Crystal & Case & Theory & Remark & Result \\
\hline
Si$_{0.5}$Ge$_{0.5}$(100) carrying OH on the Si and H on the Ge of each dimer, alternately on either side of the row & reaction Ge-H* + RuO4 → Ge-(RuO4·H)*, 10 Pa gas pressure, 1.22 nm² cell & transition-state theory on optB88-vdW//r²SCAN+rVV10 & r2SCAN+rVV10 missed its lab check on sticking probabilities; a lower, reacted state exists; an electron probably moves on adsorption; its electronic state is in doubt; one random arrangement of the alloy & log10 of the net rate per site in s⁻¹, ignoring competing reactions (150 °C) 4.3; log10 of the net rate per site in s⁻¹, ignoring competing reactions (250 °C) 4.3; log10 of the net rate per site in s⁻¹, ignoring competing reactions (350 °C) 4.2; log10 of the net rate per site in s⁻¹, ignoring competing reactions (450 °C) 4.2 \\
amorphous HfO$_2$ with 6.7 OH/nm² & reaction OH* + OctPO3H2 → C8H18O3P* + H2O (with further changes of bonds; OctPO3H2 = octylphosphonic acid), 2.39 nm² supercell & optB88-vdW//r²SCAN+rVV10 & not checked against measurements; one patch of a glass that a learned potential made; other bonds change too & reaction energy (from the separated reactants to the separated products) -2.57 eV \\
clean (100) surface of TiN & reaction [C6H6N]* + SiH3(NSi2H6) → NSi2H6* + [C6H6N]SiH3 at a full inhibitor layer of aniline (bound by aniline → C6H6N* + ½ H2; 4.5 per nm²), 1.78 nm² supercell & r²SCAN+rVV10 & not checked against measurements; other bonds change too & reaction energy (from the separated reactants to the adsorbed products) 2.02 eV; reaction energy (from the separated reactants to the separated products) 0.83 eV \\
bare Ru(0001) & reaction Ru(tmm)(CO)3 → Ru(tmm)(CO)3* (between the inhibitors; Ru(tmm)(CO)3 = tricarbonyl(trimethylenemethane)ruthenium) at a full inhibitor layer of (tert-butyl)(dimethylamino)dimethylsilane (bound by SiMe2(tBu)(NMe2) → SiC8H20N* + ½ H2; 1.9 per nm²), 1.57 nm² cell & r²SCAN+rVV10 & not checked against measurements; the inhibitors move aside, over an unknown barrier & reaction energy (from the separated reactants to the adsorbed products) -1.87 eV \\
bare W(110) surface & reaction Hf(NMe2)4 → C8H23HfN4* + H* (by C-H scission; Hf(NMe2)4 = tetrakis(dimethylamido)hafnium) at a full inhibitor layer of pentanenitrile (bound by BuCN → C5H8N* + ½ H2; 2.7 per nm²), less one molecule per cell,, 10 Pa gas pressure, 1.48 nm² cell & transition-state theory on optB88-vdW//r²SCAN+rVV10 & not checked against measurements; an unconfirmed saddle; its electronic state is in doubt; with estimated vibrations & Arrhenius activation energy of the reaction from the adsorbed state (250 °C) 0.47 eV; log10 of the rate constant of the reaction from the adsorbed state in s⁻¹ (250 °C) 4.0 \\
amorphous MoO$_3$ with 4.1 × 10¹⁴ OH/cm² (model of Mo native oxide) & H2 adsorbed on a full inhibitor layer of butylphosphonic acid (bound by BuPO3H2 + OH* → PC4H10O3* + H2O; 3.4 per nm²), 1.46 nm² supercell & transition-state theory on r²SCAN+rVV10 & this method missed its lab check on layers' densities and losses; one patch of a glass that a learned potential made; the reference surface relaxed to a lower form & log10 of the prefactor of molecular desorption in s⁻¹ (250 °C) 12.7; log10 of the rate constant of molecular desorption in s⁻¹ (150 °C) 12.9; log10 of the rate constant of molecular desorption in s⁻¹ (250 °C) 12.9; log10 of the rate constant of molecular desorption in s⁻¹ (350 °C) 12.8; log10 of the rate constant of molecular desorption in s⁻¹ (450 °C) 12.8 \\
amorphous Si3N4 with 4.3 NH2 and 4.3 NH per nm², carrying the product of N-H* + Ru(EtCp)(NC4H4) → N-Ru(EtCp)* + pyrrole & reaction Ru(EtCp)* + H2 → RuH* + EtCpH, 10 Pa gas pressure, 1.16 nm² cell & transition-state theory on optB88-vdW//r²SCAN+rVV10 & not checked against measurements; a lower path may exist; its edge-sharing tetrahedra may be unusually reactive; one patch of a glass that a learned potential made; the precursor's own reaction is doubtful; the product can fall back, so it assumes a further step that takes 1 s; the saddle covers only part of the step; the slab has a lower form; with estimated vibrations & log10 of the net rate per site in s⁻¹, ignoring competing reactions (150 °C) -19.6; log10 of the net rate per site in s⁻¹, ignoring competing reactions (250 °C) -18.0; log10 of the net rate per site in s⁻¹, ignoring competing reactions (350 °C) -16.7; log10 of the net rate per site in s⁻¹, ignoring competing reactions (450 °C) -13.7 \\
bare Ru(0001) vs. bare amorphous HfO$_2$ & initial uptake of bis(cyclopentadienyl)ruthenium with no inhibitor, p$_{precursor}$ = 10 Pa & transition-state theory on r²SCAN+rVV10 (no better than guessing on published processes) & this method missed its lab check on sticking probabilities; first steps on ideal surfaces, not a film's selectivity; one patch of a glass that a learned potential made; the limits are for a further step that takes 1 s or no time; this approach missed its lab check on selectivity; uptake on Ru(0001) may be too high; uptake on bare HfO2 is rough & lower limit of log10 of the uptake rate on Ru(0001) over that on bare HfO2 (150 °C) 0.0; lower limit of log10 of the uptake rate on Ru(0001) over that on bare HfO2 (350 °C) 8.8; upper limit of log10 of the uptake rate on Ru(0001) over that on bare HfO2 (150 °C) 11.2; upper limit of log10 of the uptake rate on Ru(0001) over that on bare HfO2 (350 °C) 11.0 \\
α-cristobalite SiO2(101) with 4.9 Si-H per nm² & reaction HfCp(NMe2)3 → Hf(C5H5)(NMe2)2* + NMe2* (opening one of the surface's Si-O bonds; HfCp(NMe2)3 = (cyclopentadienyl)tris(dimethylamido)hafnium), 1.63 nm² cell & rev-vdW-DF2//r²SCAN+rVV10 & r2SCAN+rVV10 missed its lab check on barriers; a lower path may exist & activation barrier (from the adsorbed state) 2.81 eV; transition-state energy (relative to the separated reactants) 2.25 eV \\
wurtzite CoO(0001) with 5.7 bridging OH per nm² (a model of native cobalt oxide) & reaction O-[C4H12NSi]* + Hf(NMe2)4 → O-Hf(NMe2)3* + [C4H12NSi]NMe2 (Hf(NMe2)4 = tetrakis(dimethylamido)hafnium) at a full inhibitor layer of bis(dimethylamino)dimethylsilane (bound by SiMe2(NMe2)2 + H* → SiC4H12N* + C2H7N; 2.8 per nm²), 10 Pa gas pressure, 1.40 nm² cell & transition-state theory on optB88-vdW//r²SCAN+rVV10 & not checked against measurements; from a constrained structure, not a true saddle; other bonds change too; this method nearly closes the oxide's gap; with estimated vibrations & log10 of the rate constant of the reaction from the adsorbed state in s⁻¹ (250 °C) -35.1; log10 of the reaction probability per collision (250 °C) -47.1 \\
amorphous WO$_3$ with 4.1 × 10¹⁴ OH/cm² (model of W native oxide) & reaction O-[C6H11]* + HfCl4 → O-HfCl3* + [C6H11]Cl at a full inhibitor layer of 3-hexyne (bound by hexyne + H* → C6H11*; 2.7 per nm²), 1.46 nm² supercell & rev-vdW-DF2//r²SCAN+rVV10 & not checked against measurements; one patch of a glass that a learned potential made & reaction energy (from the separated reactants to the adsorbed products) 0.25 eV \\
clean C54-TiSi$_2$(001) & reaction C3H9Si* → CH3* + C2H6Si* at a full inhibitor layer of (dimethylamino)trimethylsilane (bound by SiMe3(NMe2) → SiC3H9* + C2H6N*; 1.3 per nm²), 1.57 nm² supercell & transition-state theory on rev-vdW-DF2//r²SCAN+rVV10 & r2SCAN+rVV10 missed its lab check on layers' densities and losses; the products may lie far above their lowest places; the slab has a lower form; with estimated vibrations & log10 of the reverse rate constant in s⁻¹ (250 °C) 8.8 \\
Ru(EtCp)(NC4H4)-exposed amorphous Ta$_2$O$_5$ (4.7 OH·nm⁻²) carrying O-Ru(EtCp)* from reaction with O-H*, with pyrrole released & reaction Ru(EtCp)* + H2 → RuH* + EtCpH, 1.27 nm² supercell & optB88-vdW//r²SCAN+rVV10 & not checked against measurements; a lower path may exist; one patch of a glass that a learned potential made; the slab has a lower form & activation barrier (from the adsorbed state) 1.17 eV; transition-state energy (relative to the separated reactants) 0.87 eV \\
bare Pt(111) & H2 adsorbed on a full inhibitor layer of 3-hexyne (bound by hexyne → C6H9* + ½ H2; 3.0 per nm²), 1.67 nm² cell, gas at 10 Pa & transition-state theory on optB88-vdW//r²SCAN+rVV10 & r2SCAN+rVV10 missed its lab check on layers' densities and losses & log10 of the equilibrium fractional coverage by the intact molecule, ignoring reactions (250 °C) -6.9 \\
bare Cu(100) surface & reaction Ru(EtCp)2 → C14H17Ru* + H* (by C-H scission; Ru(EtCp)2 = bis(ethylcyclopentadienyl)ruthenium) at a full inhibitor layer of butanethiol (bound by BuSH → C4H9S* + ½ H2; 5.9 per nm²), less one molecule per cell,, 10 Pa gas pressure, 1.01 nm² cell & transition-state theory on r²SCAN+rVV10 & not checked against measurements; a higher saddle may lie on the way; a surface atom is drawn up, over an unknown barrier; the reference layer relaxed to a lower form; with estimated vibrations & log10 of the reverse rate constant in s⁻¹ (250 °C) 4.4 \\
hydroxylated monoclinic ZrO2(-111), with 4.5 bridging OH per nm², carrying the product of O-H* + MoCp2H2 → O-MoH2(C5H5)* + CpH & reaction MoH2(C5H5)* + H2 → MoH3* + CpH, 10 Pa gas pressure, 1.33 nm² cell & transition-state theory on r²SCAN+rVV10 & not checked against measurements & Arrhenius activation energy of desorption of the gaseous product (250 °C) 1.49 eV; log10 of the prefactor of desorption of the gaseous product in s⁻¹ (250 °C) 18.1; log10 of the rate constant of desorption of the gaseous product in s⁻¹ (250 °C) 3.8 \\
amorphous Al$_2$O$_3$ with a surface F density of 7.2 nm⁻² & tricarbonyl(2,3-dimethylbutadiene)ruthenium adsorbed, 10 Pa gas pressure, 1.11 nm² cell & transition-state theory on r²SCAN+rVV10 & not checked against measurements; one patch of a glass that a learned potential made; the slab has a lower form & log10 of the equilibrium fractional coverage by the intact molecule, ignoring reactions (250 °C) -3.7 \\
bare Mo(110) surface & reaction [C6H6N]* + MoF6 → F* + [C6H6N]MoF5* at a full inhibitor layer of aniline (bound by aniline → C6H6N* + ½ H2; 2.6 per nm²), 1.54 nm² supercell & r²SCAN+rVV10 & - & Bader charge of the reacting N atom at the transition state -1.24 e; Bader charge of the reacting F atom at the transition state -0.70 e \\